Task: estimate the r2SCAN on HSE06 geometries result for the (Si_Al + B_Al) complex in wurtzite AlN (charge 0, spin 1/2, about C1 symmetry, nucleus: Al with 4 N at 1.88 to 1.94 Å and 1 B at 2.46 Å, 2.46 Å from the atom with the most spin) (remark: the isotropic part lacks core polarization).
Answer: a_iso(²⁷Al) -11.6 MHz and ²⁷Al anisotropic hyperfine constant b (A∥ = a + 2b) 6.13 MHz

Task: estimate the DD-PBE0 on HSE06 geometries result for Ni_Al in alpha-Al₂O₃ (No. 167) (charge -1, spin 1, about C3 symmetry, nucleus: Al with 6 O at 1.82 to 1.98 Å, 3.52 Å from the atom with the most spin, mean of 3 alike) (remark: the isotropic part lacks core polarization).
Answer: a_iso(²⁷Al) 1.10 MHz and ²⁷Al anisotropic hyperfine constant b (A∥ = a + 2b) 0.47 MHz